{"compound": "monoclinic ZrO2", "system": "(v(O) + Ga(Zr)) complex, charge +2, spin 1/2, on the O site with 3 Zr at a mean 2.09 Å, about C1 symmetry, nucleus: Zr with 6 O at 2.02 to 2.20 Å, 2.18 Å from the atom with the most spin", "method": "HSE06", "remark": "the isotropic part is numerically unsure by about 3 MHz; the isotropic part lacks core polarization", "A(⁹¹Zr) principal value (smallest in magnitude) [MHz]": 12.6, "A(⁹¹Zr) principal value (middle in magnitude) [MHz]": 13.5, "largest-magnitude principal value of the ⁹¹Zr hyperfine tensor [MHz]": 14.8}